rev-vdW-DF2 gives HF adsorbed on Ru(0001) precovered with 9.8 O per nm² (1.02 nm² cell) a total net Bader charge summed over the adsorbate atoms of 0.01 e, a work function shift upon adsorption of -0.16 eV and a highest adsorbate normal-mode frequency (harmonic approximation) of 3172 cm-1.
rev-vdW-DF2 gives the band of the rock of NH2 bonded to two Si (one mode per cell) at the reacting site before the step N-MoF5* + NH3 → N-MoF4(NH2)* + HF (earlier: MoF6 binds at N-H and loses F as HF; one surface proton had also moved) on β-Si₃N₄(0001) (NH₂: 6.0 nm⁻², NH: 6.0 nm⁻²) (simulation cell of 1.5 nm²) (remark: not checked against measurements; less sure, as it couples to atoms that were held) an IR intensity per cell with the field normal to the surface of 1.5 km/mol.
transition-state theory on optB88-vdW//r²SCAN+rVV10 gives the reaction [C6H5O]* + MoCl5 → Cl* + [C6H5O]MoCl4 at a full inhibitor layer of phenol (bound by phenol + OH* → C6H5O* + H2O; 3.6 per nm²) on amorphous Al₂O₃ with 7.2 OH/nm² (1.11 nm² surface unit cell, gas-phase pressure of 10 Pa) (remark: not checked against measurements; from a constrained structure, not a true saddle; one patch of a glass that a learned potential made; the constraint may raise the top; the products lie above the transition state; the slab has a lower form; with estimated vibrations) a log10 of the net turnover frequency in s⁻¹ at 250 °C, neglecting competing reactions of -3.8, a log10 of the net turnover frequency in s⁻¹ at 400 °C, neglecting competing reactions of -3.5 and a log10 of the net turnover frequency in s⁻¹ at 550 °C, neglecting competing reactions of -3.3.
DFT-PBEsol gives a rutile cell of 8 TiO₂ formula units in which cerium replaces 1 of the titanium atoms (stress-free, space group Cm, the ideal rutile cell's axes a ≤ b) (remark: not checked against measurements) a lattice parameter a of 4.707 Å, a b of 4.707 Å, a unit-cell edge length c of 3.025 Å, a volume per formula unit of 33.47 Å^3 and a largest cell-angle deviation Δθ_max from 90° of 2.9 deg.